[HSE06] cesium fluorosulfinate [Pnma]: volume = 23.4 Å³ per atom
[ensemble Monte Carlo (on r2SCAN's valleys corrected by HSE06)] NaAs [P21/c] (remark: with couplings borrowed from higher states): drift velocity of electrons at 100 kV/cm = 0.61 10⁷ cm/s